DFT results

β-Ga2O3/β-Al1.5In0.5O3 on β-Al0.5Ga1.5O3(010)
functional: a dielectric-dependent hybrid + spin-orbit coupling
remark: this method failed a lab check: barrier for holes
band offset VBM(β-Ga<sub>2</sub>O<sub>3</sub>) − VBM(β-Al<sub>1.5</sub>In<sub>0.5</sub>O<sub>3</sub>): 0.214 eV

PbTiO3/SrSnO3 on AgNbO3(001)
functional: a dielectric-dependent hybrid + spin-orbit coupling
band offset VBM(PbTiO<sub>3</sub>) − VBM(SrSnO<sub>3</sub>): 1.83 eV
theoretical bandgap of PbTiO<sub>3</sub>: 2.46 eV
theoretical bandgap of SrSnO<sub>3</sub>: 4.66 eV

InAs<sub>1−x</sub>P<sub>x</sub> (x = 0.6875)/ZnTe heterojunction, coherently strained to (110)-oriented InAs
functional: HSE06 + spin-orbit coupling
band offset VBM(InAs<sub>0.3125</sub>P<sub>0.6875</sub>) − VBM(ZnTe): -0.0799 eV
theoretical bandgap of InAs<sub>0.3125</sub>P<sub>0.6875</sub>: 0.671 eV
theoretical bandgap of ZnTe: 1.99 eV

ZnSe/AlP heterojunction, coherently strained to (110)-oriented GaAs<sub>0.75</sub>P<sub>0.25</sub>
functional: HSE06 + spin-orbit coupling
band offset VBM(ZnSe) − VBM(AlP): -0.0521 eV
theoretical bandgap of ZnSe: 2.34 eV
theoretical bandgap of AlP: 2.10 eV

β-Al0.25Ga1.75O3/β-Al1.5Ga0.5O3 on β-AlGaO3(−201)
functional: a dielectric-dependent hybrid + spin-orbit coupling
remark: this method failed a lab check: barrier for holes
band offset VBM(β-Al<sub>0.25</sub>Ga<sub>1.75</sub>O<sub>3</sub>) − VBM(β-Al<sub>1.5</sub>Ga<sub>0.5</sub>O<sub>3</sub>): 0.386 eV

BaHf0.25Ti0.75O3/Ba0.5Pb0.5Zr0.75Ge0.25O3 on BaHf0.25Ti0.75O3(001)
functional: a dielectric-dependent hybrid + spin-orbit coupling
band offset VBM(BaHf<sub>0.25</sub>Ti<sub>0.75</sub>O<sub>3</sub>) − VBM(Ba<sub>0.5</sub>Pb<sub>0.5</sub>Zr<sub>0.75</sub>Ge<sub>0.25</sub>O<sub>3</sub>): -0.701 eV
theoretical bandgap of BaHf<sub>0.25</sub>Ti<sub>0.75</sub>O<sub>3</sub>: 3.42 eV
theoretical bandgap of Ba<sub>0.5</sub>Pb<sub>0.5</sub>Zr<sub>0.75</sub>Ge<sub>0.25</sub>O<sub>3</sub>: 4.30 eV

KSbO<sub>3</sub>/NaSbO<sub>3</sub> heterojunction, coherently strained to (001)-oriented SrTiO<sub>3</sub>
functional: a dielectric-dependent hybrid + spin-orbit coupling
band offset VBM(KSbO<sub>3</sub>) − VBM(NaSbO<sub>3</sub>): 0.243 eV
theoretical bandgap of KSbO<sub>3</sub>: 1.44 eV
theoretical bandgap of NaSbO<sub>3</sub>: 3.31 eV

Cd0.25Mg0.75S0.8125Se0.1875/AlAs on Ge(110)
functional: HSE06 + spin-orbit coupling
band offset VBM(Cd<sub>0.25</sub>Mg<sub>0.75</sub>S<sub>0.8125</sub>Se<sub>0.1875</sub>) − VBM(AlAs): -1.65 eV
theoretical bandgap of Cd<sub>0.25</sub>Mg<sub>0.75</sub>S<sub>0.8125</sub>Se<sub>0.1875</sub>: 3.46 eV
theoretical bandgap of AlAs: 1.97 eV

GaN/AlN heterojunction, coherently strained to (10−10)-oriented Al<sub>0.6875</sub>Ga<sub>0.3125</sub>N
functional: HSE06 + spin-orbit coupling
remark: this method failed a lab check: barrier for holes
band offset VBM(GaN) − VBM(AlN): 0.920 eV
lab value: the interface of AlN with GaN: valence band offset = 0.6 eV (GaN's edge is the higher, heterojunction listed as GaN/AlN, on SiC or Al2O3, XPS)

β-Ga<sub>2</sub>O<sub>3</sub>/β-(Al<sub>x</sub>Ga<sub>1−x</sub>)<sub>2</sub>O<sub>3</sub> (x = 0.125) heterojunction, coherently strained to (010)-oriented β-AlGaO<sub>3</sub>
functional: a dielectric-dependent hybrid + spin-orbit coupling
remark: this method failed a lab check: barrier for holes
band offset VBM(β-Ga<sub>2</sub>O<sub>3</sub>) − VBM(β-Al<sub>0.25</sub>Ga<sub>1.75</sub>O<sub>3</sub>): -0.0127 eV

La<sub>x</sub>Bi<sub>1−x</sub>AlO<sub>3</sub> (x = 0.5)/NaSbO<sub>3</sub> heterojunction, coherently strained to (001)-oriented LaAlO<sub>3</sub>
functional: a dielectric-dependent hybrid + spin-orbit coupling
band offset VBM(La<sub>0.5</sub>Bi<sub>0.5</sub>AlO<sub>3</sub>) − VBM(NaSbO<sub>3</sub>): 1.27 eV
theoretical bandgap of La<sub>0.5</sub>Bi<sub>0.5</sub>AlO<sub>3</sub>: 4.16 eV
theoretical bandgap of NaSbO<sub>3</sub>: 4.08 eV

β-Al<sub>0.25</sub>In<sub>0.25</sub>Ga<sub>1.5</sub>O<sub>3</sub>/β-(Al<sub>x</sub>Ga<sub>1−x</sub>)<sub>2</sub>O<sub>3</sub> (x = 0.125) heterojunction, coherently strained to (010)-oriented β-Al<sub>0.5</sub>Ga<sub>1.5</sub>O<sub>3</sub>
functional: a dielectric-dependent hybrid + spin-orbit coupling
remark: this method failed a lab check: barrier for holes
band offset VBM(β-Al<sub>0.25</sub>In<sub>0.25</sub>Ga<sub>1.5</sub>O<sub>3</sub>) − VBM(β-Al<sub>0.25</sub>Ga<sub>1.75</sub>O<sub>3</sub>): 0.0453 eV

Ge/Zn0.4375Cd0.5625S on Ge(110)
functional: HSE06 + spin-orbit coupling
band offset VBM(Ge) − VBM(Zn<sub>0.4375</sub>Cd<sub>0.5625</sub>S): 2.05 eV
theoretical bandgap of Ge: 0.716 eV
theoretical bandgap of Zn<sub>0.4375</sub>Cd<sub>0.5625</sub>S: 2.50 eV

GaN/Al<sub>x</sub>Ga<sub>1−x</sub>N (x = 0.375) heterojunction, coherently strained to (0001)-oriented GaN
functional: HSE06 + spin-orbit coupling
remark: this method failed a lab check: barrier for holes
band offset VBM(GaN) − VBM(Al<sub>0.375</sub>Ga<sub>0.625</sub>N): 0.242 eV

Ge/Zn<sub>x</sub>Mg<sub>1−x</sub>S (x = 0.25) heterojunction, coherently strained to (110)-oriented GaAs
functional: HSE06 + spin-orbit coupling
band offset VBM(Ge) − VBM(Zn<sub>0.25</sub>Mg<sub>0.75</sub>S): 2.97 eV
theoretical bandgap of Ge: 0.711 eV
theoretical bandgap of Zn<sub>0.25</sub>Mg<sub>0.75</sub>S: 3.98 eV

Al<sub>x</sub>Ga<sub>1−x</sub>N (x = 0.1875)/GaN heterojunction, coherently strained to (0001)-oriented AlN
functional: HSE06 + spin-orbit coupling
remark: this method failed a lab check: barrier for holes
band offset VBM(Al<sub>0.1875</sub>Ga<sub>0.8125</sub>N) − VBM(GaN): -0.154 eV